Simulation summary

Crystal	Symmetry	Functional	Remark	Energy of mixing from Fe2Ni3 and Co2Ni3 in the C2/m structure [meV/atom]
FeCoNi3	Cm	RPA@PBEsol	doubtful: it includes the strain energy of another functional's geometry	-10.76